When the (10-10) surface of MoO3 (space group P63) (on: anion) is calculated with r2SCAN meta-GGA, the adsorption energy of H on an anion is -0.74 eV.

We ran r2SCAN meta-GGA on Ba$_4$RuZn (space group R-3m) and found that its energy of formation is 0.14 eV per atom.

When K$_2$Ba$_5$F$_{12}$ (space group P1) is calculated with r²SCAN+rVV10, the volume is 21.2 Å³ per atom.

We ran r2SCAN meta-GGA on Zr$_2$WC$_3$ (space group P6$_3$/mmc) and found that its bulk modulus is 282 GPa.